Calculated properties

DFT-HSE06 gives a S-on-O substitution adjacent to a Mg-on-Ga substitution in β-Ga2O3 in C2/m, #12 (lowest-energy structure taken separately for each charge) (remark: not checked against measurements) a transition level above valence band (+3/+1) of 1.72 eV, a pressure coefficient of the transition level's height above the valence band (+3/+1) of -16 meV/GPa and a pressure coefficient of the transition level's depth below the conduction band (+3/+1) of 63 meV/GPa.
rev-vdW-DF2//r2SCAN+rVV10 predicts that the reaction H* + H* → H2(g) (recombinative desorption) at two neighbouring top atoms (Ga-H and Ga-H) on H-covered GaN(0001), with one Mg atom in the nearest like top site that isn't bonded to the site (0.75 ML H coverage, 1.05 nm² surface cell) (remark: r2SCAN+rVV10 missed its lab check on barriers; a higher saddle may lie on the way; other bonds change too; the saddle covers only a later part of the step; the saddle covers only part of the step; the surface rearranged as it relaxed) has a reverse barrier (from the adsorbed products) of 0.79 eV.
DFT-HSE06 gives H interstitial close to the Ge(001)/GeO2 interface (depth 2.5 Å in Ge (interface 2), bonded to 1 O in charge state +1 and to 1 Ge in charge state -1) (remark: one site in one model; a metastable level; includes a wider rearrangement of the stack; this method missed its lab check) a transition level above valence band of Ge (0/-1) of 0.14 eV, a transition level below conduction band of Ge (0/-1) of 0.52 eV, a transition level above valence band of amorphous GeO2 (0/-1) of 3.32 eV and a transition level below conduction band of amorphous GeO2 (0/-1) of 1.86 eV.
r2SCAN + T-matrix and Boltzmann transport gives an In-on-Zn substitution in sphalerite ZnSe (charge +1, defect conc. 1E20 cm-3, w/o free-carrier scattering) (remark: this method missed its lab check on dopants that give free carriers; the defect's scattering is probably a little low) a lattice thermal conductivity at 300 K (with only the defect's force-constant change) of 17.2 W/(m K).
r2SCAN+rVV10 predicts that the ligand transfer F* + TiCl4 → Cl* + TiFCl3, which hands Cl to a top Y atom (originally bonded to 3 O and 3 F) on fluorinated (111) facet of bixbyite Y2O3 carrying 3.1 F per square nanometre (1.94 nm² supercell) (remark: the reagent may bind far more strongly at the surface's O) has a zero-point correction to the adsorption energy before reaction of 0.01 eV.
DFT-PBEsol gives Br_{i} migration in zinc-blende BAs (path: the lowest for long-range travel, charge +1) (remark: an unconfirmed saddle; not checked against measurements) a lowest principal value of the saddle's elastic dipole less the ground state's orientation average (positive if it expands the crystal) of -6.8 eV, a middle principal value of the saddle's elastic dipole less the ground state's orientation average (positive if it expands the crystal) of -5.6 eV and a highest principal value of the saddle's elastic dipole less the ground state's orientation average (positive if it expands the crystal) of 14.7 eV.
HSE06 at r2SCAN's lattice gives a Si-on-Zn substitution adjacent to a Li-on-Zn substitution in wurtzite ZnO in P63mc, #186 (charge +1, Cs symmetry, local vibrational mode: the 3rd highest of 8 found about its light atoms) (remark: its lab check passed, but had no case like this; further local modes may be missing) a harmonic wavenumber of 832 cm-1.
optB88-vdW//rev-vdW-DF2 gives the reaction Al(EtCp)(CH3)2* → Al(EtCp)(CH3)* + CH3* on Al-terminated Ni2Al3(10-11) (remark: the same calculation in rev-vdW-DF2 missed its lab check; an adsorbate's ring lies on the surface, and has nearly left its metal; the saddle has no imaginary mode on a rigid slab; the saddle is mainly another motion than the bond's breaking; further bonds break past the saddle) an activation barrier from the adsorbed reactant of 0.17 eV.
r2SCAN molecular dynamics gives the recoil ejection of CuO from the surface of initially clean Cu(111) surface with O at a coverage of 6.1 × 10¹⁴ cm⁻² (recoil of 7.654 eV along the outward normal given to the entire CuO group with the ligands it shares with neighbours, 9 Cu–Cu and 2 O–Cu surface bonds, Cu 1.13 Å beneath the top atom, cell area 0.66 nm², 0 K, one trajectory) a force pulling the CuO back (at 125.3 fs) of 1.98 eV/Å and a force pulling the CuO back (at 165.8 fs) of 0.58 eV/Å.
r2SCAN+rVV10 gives In6 adsorbed on single-layer 1T-SnS2 (lowest-energy flat-lying configuration) a shortest In-In distance within the cluster of 3.47 Å, a shortest distance to a surface S atom of 2.74 Å, a net Bader charge on the cluster of 3.63 e, a net Hirshfeld spin moment on the cluster of 0.0 μB and an adhesion energy against the free cluster frozen in this shape (positive if bound) of 7.28 eV.
RPBE//rev-vdW-DF2 gives the reaction Ru(EtCp)(dmpd)* → Ru(CH3C(CH2)CHC(CH2)CH2)(EtCp)* + H* on Ru(10-15) precovered with 1.2 dmpd per nm² (1.69 nm² cell, dmpd: 2,4-dimethylpentadienyl) an energy of the transition state relative to the gas-phase reactant of 2.81 eV.
r2SCAN + a Boltzmann size-effect model predicts that Ni3Sn4 in C2/m, #12 ((110)-oriented single crystal, current in the (110) plane at 90° to [001], completely diffuse boundary scattering at the surfaces) (remark: not checked against measurements; its bulk resistivity comes from a calculation that missed its lab check) has a square-wire resistivity at 295 K (5 nm wide) of 76.8 μΩ cm, a square-wire resistivity at 295 K (10 nm wide) of 48.8 μΩ cm and a square-wire resistivity at 295 K (20 nm wide) of 34.7 μΩ cm.